{"compound": "gaseous W(CO)4(PMe3)", "system": "name: tetracarbonyl(trimethylphosphine)tungsten", "method": "ωB97M-V//ωB97X-D3(BJ)", "C 2p contribution to the orbital occupied by the extra electron at the optimized anion geometry [%]": 41, "W 5d contribution to the orbital occupied by the extra electron at the optimized anion geometry [%]": 22, "O 2p contribution to the orbital occupied by the extra electron at the optimized anion geometry [%]": 17, "W 6s contribution to the orbital occupied by the extra electron at the optimized anion geometry [%]": 4, "C 2s contribution to the orbital occupied by the extra electron at the optimized anion geometry [%]": 4, "added-electron orbital character not attributable to occupied free-atom shells (geometry-optimized anion) [%]": 9}